First-principles data

We ran HSE06 hybrid DFT on ordered Cd0.25Zn0.75Te0.75S0.25 in Amm2 and found that its calculated band gap is 1.7 eV.

We ran DFT (PBEsol) on VWN in C2/m (remark: without LO-TO splitting) and found that its highest optical phonon frequency at Γ is 701 1/cm.

When bismuth tantalate in C2/c is calculated with DFT (PBEsol), the ε(0) is 45. In the lab, BiTaO4 (phase not stated) shows a static permittivity of 43.5 (ceramic, microwave frequency).

When ordered Ga0.25Al0.75As0.25Sb0.75 in Amm2 (at a pressure of 4 GPa) is calculated with PBEsol+D3(BJ), the atomic volume is 25 Å³/atom.

We ran SG4 on ordered Cu5Sn0.5Ge0.5 in C2/m and found that its atomic volume is 12 Å³/atom.

When α-beryllium oxide is calculated with r2SCAN meta-GGA, the bulk modulus B_0 is 221 GPa. Experimentally, BeO (P63mc) has a bulk modulus of 240 GPa.

We ran r2SCAN meta-GGA on Mo2PtAu in Cmmm and found that its electronic DOS in a window of about ±0.2 eV centered on the Fermi energy is 0.851 states/eV per atom, its mean Fermi speed is 3.871 10⁵ m/s, its orientationally averaged unscreened plasma frequency is 6.048 eV and its ρ × λ (directional average) is 7.854 10⁻¹⁶ Ω m².

When ordered Mg0.4Hg0.6S0.8Se0.2 in R3m is calculated with r2SCAN meta-GGA, the atomic volume is 25 Å³/atom.

We ran PET-OMat-S (machine-learned potential) on InCuCoTi in F-43m and found that its polycrystalline longitudinal sound velocity is 4.721 km/s, its polycrystalline transverse sound velocity is 2.111 km/s and its Debye temperature from elastic constants is 289.9 K.

When Cs5F4Cl in C2/m (under +1.12% shear between [100] and [010]) is calculated with DFT (PBEsol) (remark: without LO-TO splitting), the highest optical phonon frequency at Γ is 196 1/cm.

When V4Se5S3 in Cm is calculated with r²SCAN+D3(BJ), the net magnetic moment μ is 0.3 μ_B/atom.

When Li2NaP in R3m is calculated with RPA@r²SCAN (remark: doubtful: it includes the strain energy of another functional's geometry), the E_f is -0.7 eV per atom.

We ran DFT (PBEsol) on BiSbV2O8 in P2 (ε_biax = +3% in the (100) plane) and found that its ΔE vs. the undeformed cell is 4.357 meV atom⁻¹ and its average of the two in-plane principal stresses (tension taken as positive) is 1.311 GPa.

When Pd2SrAs2 in I4/mmm (cell parameters taken from SrCo2As2) is calculated with r2SCAN meta-GGA, the lowest optical phonon frequency at Γ (imaginary shown as negative) is 67.37 1/cm.

When CdSc2SeTe3 in P1 is calculated with PET-OMat-S (machine-learned potential), the E_f is -0.9 eV per atom.

We ran PET-MAD-S 1.6 (machine-learned potential) on ordered Ge0.5Si4.5C in Pmm2 (uniaxial [100] strain of +0.8%) and found that its ΔE vs. the undeformed cell is 0.350 meV atom⁻¹ and its longitudinal stress in uniaxial tension (+) or compression (−) is 1.063 GPa.